First-principles data

Q: What does r²SCAN+D3(BJ) give for aluminum replacing indium (4-fold site) in In2Te3 (space group #1) (1 in 14) (remark: doubtful: the cells may differ in a second way, such as a distortion that only some of them made, so their differences needn't come from the stated change)?
A: The unit-cell edge length a is 4.293 Å, the unit-cell parameter b is 4.292 Å and the unit-cell parameter c is 10.49 Å.

Q: What does DFT (r2SCAN) give for a neutral vacant strontium site in SrZnBi2 (space group #139) (32-atom cell)?
A: The average outward displacement of the defect's nearest neighbors is -0.055 Å and the maximum displacement of a host atom from its unrelaxed position is 0.181 Å.

Q: What does DFT (LDA) give for the (11-20) surface of CaCu2As2 (space group P-3m1) (6.0 Å film)?
A: The D(E) averaged from about 0.2 eV below to about 0.2 eV above EF is 0.791 states/eV per atom.

Task: estimate the DFT (r2SCAN) result for a neutral vacant sulfur site (site 1 of 3) in Ba2Sn3S8 (space group #12) (26-atom cell, from the pure elements).
Answer: defect formation energy 1.95 eV

Q: What does optPBE-vdW give for a (101)-oriented Ti3WIr2 surface (space group #123) (8.8 Å film)?
A: The work function Φ is 4.36 eV.

Q: What does HISS give for a (11-20)-oriented ZnInAsSe surface (space group #160) (8.3 Å film)?
A: The E_vac − E_CBM is 3.69 eV.

Q: What does DFT (PBEsol) give for zirconium replacing bismuth in Cu3BiSe4 (space group #121) (1 in 4)?
A: The substitution energy is -2.31 eV.

Task: estimate the DFT (r2SCAN) result for neutral aluminum on the antimony site in Al8P3As4Sb (space group #6) (64-atom cell, from the pure elements).
Answer: defect formation energy 2.28 eV